Computed values

When the recoil ejection of HfF5 from the surface of rearranged form of amorphous HfO2 with F, then modified (O replaced by 2 F: 5.0 per nm²) (kick along the outward normal to the group HfF5 as a whole with ligands that it shared with its neighbours, which has 2 Hf-F and 4 F-Hf bonds to the surface and whose Hf lies 1.82 Å below the highest atom, 1.19 nm² cell at 0 K) is calculated with r²SCAN (remark: a learned potential made the glass), the average Bader charge on the bonded Hf neighbours prior to recoil is 2.74 e.